Simulation summary

gallium arsenide (GaAs), Ir at the Ga position (IrGa), charge +1, spin 1/2, about C3v symmetry, nucleus: As with 1 Ir at 2.40 Å and 3 Ga at 2.48 Å, 2.4 Å from the atom with the most spin by DD-PBE0 on HSE06 geometries (remark: sensitive to the k-mesh; rough, as it's sensitive to the k-mesh) => ⁷⁵As nuclear quadrupole coupling constant -18.8 MHz